An oxygen vacancy defect (Vac_O) in ZrSn₂O₆ (space group P3̄1m, #162) was studied in r2SCAN, against HSE06's band edges, where its oxygen vacancy donor level below the conduction band minimum equals 2.36 eV, its deepest defect level measured from the nearest band edge equals 2.36 eV and its acceptor ionisation energy (E_A − E_V) equals 4.57 eV. O vacancy in La5Y3O12 (space group I213) was studied in r2SCAN, against HSE06's band edges, where its oxygen vacancy donor level below the conduction band minimum equals 0.94 eV and its deepest defect level measured from the nearest band edge equals 1.99 eV. Within r2SCAN, against HSE06's band edges, an oxygen vacancy defect (Vac_O) in strontium metatantalate (space group P3̄1m, #162) is found to have an oxygen vacancy donor level below the conduction band minimum of 1.87 eV, an acceptor ionisation energy (E_A − E_V) of 5.12 eV and a deepest defect level measured from the nearest band edge of 2.01 eV. An oxygen vacancy defect (Vac_O) in Bi₇Ta₃O₁₈ (space group P1, #1) was studied in r2SCAN, against HSE06's band edges, where its oxygen vacancy donor level below the conduction band minimum equals 1.19 eV and its deepest defect level measured from the nearest band edge equals 1.19 eV. O vacancy in Mg2TiO4 (space group P2/c) was studied in r2SCAN, against HSE06's band edges, where its oxygen vacancy donor level below the conduction band minimum equals 0.97 eV and its deepest defect level measured from the nearest band edge equals 1.30 eV.